Computed values

When orthorhombic hafnium zirconium niobium nitride Hf2ZrNbN4 (Cmmm) (-1.5% uniaxial strain along [001]) is calculated with DFT-r2SCAN, the DOS within ~0.2 eV of E_F is 0.351 states/eV per atom, the energy relative to the unstrained structure is 3.030 meV/atom and the stress along the uniaxial loading direction (positive for tension) is -5.737 GPa. When a two-dimensional crystal of ordered CrICl0.5Br1.5 is calculated with DFT-r2SCAN (remark: doubtful), the IP is 6.7 eV. When tetragonal magnesium lanthanum oxide MgLa2O4 (I4/mmm) (+1.6% biaxial strain in the (001) plane, other dimensions held) is calculated with PET-OMat-S+D3(BJ) (machine-learned potential), the energy relative to the unstrained structure is 6.358 meV/atom and the direction-averaged in-plane stress σ_ip (positive for tension) is 4.514 GPa. When tetragonal CuIn3 intermetallic (P4/mmm) is calculated with MACE-MPA-0 (machine-learned potential), the formation energy is 0.1 eV atom⁻¹. When rhombohedral ordered In0.75Ga0.25Sb (R3m) is calculated with DFT-PBEsol (remark: doubtful), the DOS within ~0.2 eV of E_F is 0.029 states/eV per atom. We ran DFT-PBEsol on monoclinic ordered CdS0.25Se0.25Te0.5 (Pm) (at 4 GPa) (remark: without LO-TO splitting) and found that its highest-frequency Γ mode without LO–TO splitting is 288 cm-1. When orthorhombic indium phosphate (Pnma) (-1.2% uniaxial strain along [010]) is calculated with DFT-r2SCAN, the maximum first-shell In–neighbour separation r_max is 2.278 Å and the mean transverse strain ε_trans is 0.308 %. We ran DFT-r2SCAN on monoclinic sodium lanthanum zirconium oxide NaLaZr2O6 (Cm) (remark: doubtful: it includes the strain energy of another functional's geometry) and found that its formation energy is -3.5 eV atom⁻¹. When CdTiO2S (P4/mmm) is calculated with SevenNet-0 (machine-learned potential), the lowest q = 0 optical phonon frequency ν_opt (minus sign if imaginary) is -221.3 cm-1. When trigonal LiAgSn2 intermetallic (P-3m1) (on the lattice of LiCuSn2) is calculated with LAK, the DOS within ~0.2 eV of E_F is 0.369 states/eV per atom and the average Fermi velocity is 10.70 10⁵ m/s. When cubic tungsten (Im-3m) is calculated with CHGNet 0.3.0 (machine-learned potential), the B_0 is 264 GPa. In the lab, it shows a bulk modulus of 314 GPa (at low temperature). When a two-dimensional crystal of Sc2SeTe2 is calculated with HSEsol, the calculated band gap is 0.7 eV. We ran DFT-PBE on rhombohedral LiNiOS (R3m) (at 8 GPa) and found that its mean atomic volume is 11 Å³ per atom. We ran DFT (LDA) on tetragonal Ni9GaAl2 intermetallic (P4/mmm) (+2% uniaxial strain along [100]) and found that its net magnetization is 0.1 μ_B/atom. When Rb2Fe2Ge2O7 (Cm) is calculated with PBE+U, the maximum local spin moment is 3.760 μ_B. When tetragonal ordered NaTa0.5Nb0.5O3 (P4/mmm) is calculated with HSE06@PBE, the calculated lowest direct bandgap is 3.975 eV.